When Ti4WCo3(110) (P4/mmm, no. 123) (8.5 Å film) is calculated with DFT-HSE06, the work function is 4.36 eV.
We ran DFT-HSE06 on Ag3ZnAl6(10-10) (P-3m1, no. 164) (7.6 Å film) and found that its work function is 4.10 eV.
When a (110)-oriented film of MgSc3In2 (about 8 Å thick) is calculated with DFT-HSE06, the work function is 4.06 eV.
We ran DFT-PBEsol on the (11-20) surface of SrCuGe (P-6m2) (8.3 Å film) and found that its work function is 3.43 eV.
When a (110)-oriented film of Ti2ZnGe3 (about 8 Å thick (on the ordered crystal's own axes), with Zr for the outermost Ti) is calculated with DFT-PBEsol, the work function is 4.01 eV.
We ran r²SCAN+SOC on PdAu3Cu2In3(10-10) (P-62m, no. 189) (13.2 Å film) and found that its work function is 4.78 eV.
We ran DFT (LDA) on a (10-10) slab of thallium aluminum molybdate (TlAlMo2O8) (P-3m1, no. 164) (4.8 Å film) and found that its work function is 4.91 eV.
We ran DFT-PBEsol on TiRh5Zn2(100) (I4/mmm, no. 139) (5.9 Å film) and found that its work function is 4.89 eV.
We ran vdW-DF on TiWCu(100) (P4/nmm, no. 129) (6.3 Å film) and found that its work function is 3.47 eV.
When the (110) surface of Nb2Mo2CN3 (P2/m) (12.7 Å film) is calculated with WC, the work function is 3.19 eV.
When HfTiCu(110) (P4/mmm, no. 123) (8.6 Å film) is calculated with DFT-PBEsol, the work function is 4.05 eV.
When CaMg6Zn6(10-11) (P6/mmm, no. 191) (12.6 Å film) is calculated with DFT-r2SCAN, the work function is 3.85 eV.